DFT results

HSEsol run on monoclinic HgMg₂CdTe₄ (Cm) (remark: doubtful: it includes the strain energy of another functional's geometry) finished: energy of mixing from HgCd3Te4 and HgMg3Te4 in the R3m structure = 0.593 meV/atom